Computed values

r²SCAN+SOC gives YSi2 (space group P6/mmm) (r2SCAN structure) (remark: the lattice has imaginary phonons at 295 K in one or more functionals) a product of bulk resistivity and electron mean free path for current along a, with constant mean free path of 6.73 ×10⁻¹⁶ Ω m², a resistivity–mean free path product for transport along c, constant-λ approximation of 12.9 ×10⁻¹⁶ Ω m² and a constant-mean-free-path ρλ (harmonic mean over the three principal axes) of 8.00 ×10⁻¹⁶ Ω m².
DFT-HSE06 gives orthorhombic PtLuSi (space group No. 62) (relaxed using the r2SCAN functional, b the shortest axis and c the longest) a product of bulk resistivity and electron mean free path for current along a, with constant mean free path of 23.2 ×10⁻¹⁶ Ω m², a product of bulk resistivity and electron mean free path for current along b, with constant mean free path of 10.6 ×10⁻¹⁶ Ω m², a resistivity–mean free path product for transport along c, constant-λ approximation of 27.5 ×10⁻¹⁶ Ω m² and a constant-mean-free-path ρλ (harmonic mean over the three principal axes) of 17.3 ×10⁻¹⁶ Ω m².
DFT-r2SCAN gives cubic PtSbS (space group No. 198) (structure optimized with r2SCAN) a resistivity–mean free path product, constant-λ approximation of 27.5 ×10⁻¹⁶ Ω m².
DFT-PBEsol predicts that epsilon-dititanium nitride (space group No. 136) (remark: not checked against measurements) has a product of bulk resistivity and electron mean free path for current along a, with constant mean free path of 19.1 ×10⁻¹⁶ Ω m², a resistivity–mean free path product for transport along c, constant-λ approximation of 7.46 ×10⁻¹⁶ Ω m² and a product of bulk resistivity and electron mean free path, averaged over current directions, with constant mean free path of 12.6 ×10⁻¹⁶ Ω m².
DFT-r2SCAN predicts that ε-SnCu3 (space group No. 59) (axes labelled so that a is shorter than b) (remark: not checked against measurements) has a product of bulk resistivity and electron mean free path for current along a, with constant mean free path of 9.47 ×10⁻¹⁶ Ω m², a product of bulk resistivity and electron mean free path for current along b, with constant mean free path of 9.42 ×10⁻¹⁶ Ω m², a resistivity–mean free path product for transport along c, constant-λ approximation of 10.2 ×10⁻¹⁶ Ω m² and a product of bulk resistivity and electron mean free path, averaged over current directions, with constant mean free path of 9.70 ×10⁻¹⁶ Ω m².
LAK gives tetragonal In3Co (space group No. 136) (structure optimized with r2SCAN) a product of bulk resistivity and electron mean free path for current along a, with constant mean free path of 45.2 ×10⁻¹⁶ Ω m², a resistivity–mean free path product for transport along c, constant-λ approximation of 37.6 ×10⁻¹⁶ Ω m² and a constant-mean-free-path ρλ (harmonic mean over the three principal axes) of 42.4 ×10⁻¹⁶ Ω m².
r²SCAN+SOC predicts that hexagonal Al2Ag3La (space group No. 191) (structure optimized with r2SCAN) has a product of bulk resistivity and electron mean free path for current along a, with constant mean free path of 16.8 ×10⁻¹⁶ Ω m², a resistivity–mean free path product for transport along c, constant-λ approximation of 11.6 ×10⁻¹⁶ Ω m² and a constant-mean-free-path ρλ (harmonic mean over the three principal axes) of 14.6 ×10⁻¹⁶ Ω m².
LAK predicts that cubic GaAuLi2 (space group No. 216) (remark: not checked against measurements) has a resistivity–mean free path product, constant-λ approximation of 8.93 ×10⁻¹⁶ Ω m².
LAK gives D0a Ni3Mo (axes labelled so that a is shorter than b) (remark: not checked against measurements) a product of bulk resistivity and electron mean free path for current along a, with constant mean free path of 20.3 ×10⁻¹⁶ Ω m², a product of bulk resistivity and electron mean free path for current along b, with constant mean free path of 4.89 ×10⁻¹⁶ Ω m², a resistivity–mean free path product for transport along c, constant-λ approximation of 28.9 ×10⁻¹⁶ Ω m² and a product of bulk resistivity and electron mean free path, averaged over current directions, with constant mean free path of 10.4 ×10⁻¹⁶ Ω m².
DFT-r2SCAN predicts that cubic Cd2AuAg (space group No. 225) (structure optimized with r2SCAN) (remark: the lattice has imaginary phonons at 295 K in one or more functionals) has a resistivity–mean free path product, constant-λ approximation of 9.63 ×10⁻¹⁶ Ω m².
TASK predicts that hexagonal niobium monosulfide (NbS) (space group No. 187) (remark: not checked against measurements) has a product of bulk resistivity and electron mean free path for current along a, with constant mean free path of 9.74 ×10⁻¹⁶ Ω m², a resistivity–mean free path product for transport along c, constant-λ approximation of 6.37 ×10⁻¹⁶ Ω m² and a product of bulk resistivity and electron mean free path, averaged over current directions, with constant mean free path of 8.28 ×10⁻¹⁶ Ω m².
DFT-HSE06 gives hexagonal Pt3Nb5O (space group No. 193) (structure optimized with r2SCAN) a product of bulk resistivity and electron mean free path for current along a, with constant mean free path of 33.1 ×10⁻¹⁶ Ω m², a resistivity–mean free path product for transport along c, constant-λ approximation of 13.0 ×10⁻¹⁶ Ω m² and a constant-mean-free-path ρλ (harmonic mean over the three principal axes) of 21.8 ×10⁻¹⁶ Ω m².
LAK gives hexagonal OsHfGe (space group No. 189) (structure optimized with r2SCAN) a product of bulk resistivity and electron mean free path for current along a, with constant mean free path of 39.1 ×10⁻¹⁶ Ω m², a resistivity–mean free path product for transport along c, constant-λ approximation of 7.38 ×10⁻¹⁶ Ω m² and a constant-mean-free-path ρλ (harmonic mean over the three principal axes) of 16.1 ×10⁻¹⁶ Ω m².
LAK predicts that ZrNi4P2 (space group P42/mnm) (r2SCAN structure) has a product of bulk resistivity and electron mean free path for current along a, with constant mean free path of 12.8 ×10⁻¹⁶ Ω m², a resistivity–mean free path product for transport along c, constant-λ approximation of 10.7 ×10⁻¹⁶ Ω m² and a constant-mean-free-path ρλ (harmonic mean over the three principal axes) of 12.0 ×10⁻¹⁶ Ω m².
r²SCAN+SOC gives L12 Tl3La (space group No. 221) (structure optimized with r2SCAN) a resistivity–mean free path product, constant-λ approximation of 15.1 ×10⁻¹⁶ Ω m².
DFT-HSE06 predicts that cubic SnCu4Sc (space group No. 216) (structure optimized with r2SCAN) (remark: the lattice has imaginary phonons at 295 K in one or more functionals) has a resistivity–mean free path product, constant-λ approximation of 12.4 ×10⁻¹⁶ Ω m².